Calculated properties

According to HSE06+SOC, conduction electrons in Li₂O (space group P4₂/mnm, no. 136) has a (S²σ/τ)_max at T = 300 K of 6.7 ×10¹⁰ W/(m K² s), a (S²σ/τ)_max at T = 600 K of 19 ×10¹⁰ W/(m K² s) and a (S²σ/τ)_max at T = 900 K of 34 ×10¹⁰ W/(m K² s).
According to r2SCAN+SOC, holes in Ag₂CdGeS₄ (space group I-42m, no. 121) (remark: The undoped crystal's own electrons and holes change the coefficient by 10 μV/K or more up to 10¹⁸ per cm³ at 900 K, and the second set's often at heavier doping and lower temperature too. Those values hang on the gap, and on giving electrons and holes the same relaxation time. r2SCAN usually makes a gap too narrow. HSE06 gives these bands a gap of 1.63 eV) has a (S²σ/τ)_max at T = 300 K of 18 ×10¹⁰ W/(m K² s), a (S²σ/τ)_max at T = 600 K of 41 ×10¹⁰ W/(m K² s) and a (S²σ/τ)_max at T = 900 K of 54 ×10¹⁰ W/(m K² s).
At the HSE06+SOC level, holes in defect chalcopyrite CdGa₂Se₄ (space group I-4, no. 82) shows a (S²σ/τ)_max at T = 300 K of 10 ×10¹⁰ W/(m K² s), a (S²σ/τ)_max at T = 600 K of 30 ×10¹⁰ W/(m K² s) and a (S²σ/τ)_max at T = 900 K of 47 ×10¹⁰ W/(m K² s).
According to HSE06+SOC, holes in SrAuScSe₃ (space group P2₁/m, no. 11) has a (S²σ/τ)_max at T = 300 K of 5.3 ×10¹⁰ W/(m K² s), a (S²σ/τ)_max at T = 600 K of 12 ×10¹⁰ W/(m K² s) and a (S²σ/τ)_max at T = 900 K of 17 ×10¹⁰ W/(m K² s).
According to HSE06+SOC, conduction electrons in PdSnS₃ (space group C2/m, no. 12) has a maximum power factor divided by relaxation time at 600 K with a Seebeck coefficient magnitude of at least 100 μV/K of 19 ×10¹⁰ W/(m K² s).
At the r2SCAN+SOC level, conduction electrons in PtP₂S₆ (space group C2, no. 5) (remark: The undoped crystal's own electrons and holes change the coefficient by 10 μV/K or more up to 10¹⁸ per cm³ at 900 K, and the second set's often at heavier doping and lower temperature too. Those values hang on the gap, and on giving electrons and holes the same relaxation time. r2SCAN usually makes a gap too narrow. HSE06 gives these bands a gap of 1.85 eV) shows a (S²σ/τ)_max at T = 300 K of 19 ×10¹⁰ W/(m K² s), a (S²σ/τ)_max at T = 600 K of 32 ×10¹⁰ W/(m K² s) and a (S²σ/τ)_max at T = 900 K of 35 ×10¹⁰ W/(m K² s).
At the r2SCAN+SOC level, conduction electrons in LaInWO₆ (space group P-31c, no. 163) shows a (S²σ/τ)_max at T = 300 K of 4.3 ×10¹⁰ W/(m K² s), a (S²σ/τ)_max at T = 600 K of 11 ×10¹⁰ W/(m K² s) and a (S²σ/τ)_max at T = 900 K of 15 ×10¹⁰ W/(m K² s).
At the r2SCAN+SOC level, conduction electrons in HfTi₂Pd₄Sb₄ (space group I-42m, no. 121) (remark: The undoped crystal's own electrons and holes change the coefficient by 10 μV/K or more up to 10¹⁸ per cm³ at 600 K and up to 10¹⁹ at 900 K, and the second set's often at heavier doping and lower temperature too. Those values, of which some even have their sign reversed, hang on the gap, and on giving electrons and holes the same relaxation time) shows a (S²σ/τ)_max at T = 300 K of 16 ×10¹⁰ W/(m K² s), a (S²σ/τ)_max at T = 600 K of 40 ×10¹⁰ W/(m K² s) and a (S²σ/τ)_max at T = 900 K of 52 ×10¹⁰ W/(m K² s).